First-principles data

Within PET-MAD-S 1.6 (machine-learned potential), Ba₂CdSe₂F₂ in P-4m2 is found to have a stiffness matrix element C44 of 31.19 GPa, a Poisson's ratio (Hill) of 0.270, a longitudinal wave speed c_L in a polycrystal of 3.797 km s⁻¹, a shear sound speed (polycrystalline) of 2.130 km s⁻¹ and a θ_D^el of 241.0 K.
Within LDA, H₂AlCl₅ in P1 (remark: doubtful: it includes the strain energy of another functional's geometry) is found to have a ΔH_f of -1.16 eV/atom.
Within LDA+SOC, MgPtPd₂ in P4/mmm (remark: doubtful: it includes the strain energy of another functional's geometry) is found to have a ΔH_f of -0.49 eV/atom.
Cs₂Li₄ReO₆ in P-3m1 was studied in HSE06, where its calculated E_gap equals 1.28 eV.
Within MACE-MPA-0 (machine-learned potential), Sr₂Pd₃CuBi₄ in P-4m2 (uniaxial [100] strain of -2.4%) is found to have an atomic volume of 25.7 A^3/atom.
Within PBEsol, Ag₂PdSn in P2₁/m (+3% shear deformation between [010] and [100]) is found to have a calculated E_gap of 0.00 eV.
Within TM, LaHgGa₂Al₄ in P4/mmm is found to have a ΔH_f of -0.22 eV/atom.
Ba₃MoN₃ in Cmcm was studied in PET-OMat-S (machine-learned potential), where its atomic volume equals 23.3 A^3/atom.
Cd2Zn5Te7 in R3m was studied in r2SCAN, where its atomic volume equals 30.4 A^3/atom.
Within WC, RhPt2Cu4Ni in I4/mmm (-1% biaxial strain in the (001) plane) is found to have a DOS near E_F (about ±0.2 eV) of 1.403 states/eV per atom.
Hf₄ZrRh in P4/mmm (ε = +1% along [001], all other strain components zero) was studied in MS2, where its calculated E_gap equals 0.00 eV.
TaW₃Se₇Te in P3m1 was studied in LDA (remark: doubtful: it includes the strain energy of another functional's geometry), where its ΔH_f equals -0.57 eV/atom.